Computed values

[VASP and PySCF (embedded CASSCF)] Cr³⁺ in Cs₂KScF₆ at P = 2.7 GPa: E(²E) = 2.445 eV, Stokes shift of the ⁴T_2 band = 0.313 eV, emission transition energy = 1.486 eV